DFT results

K3Na3Cd3Sn2PbS12 (space group C2) by MS2 => mean electron mass 0.50 m_e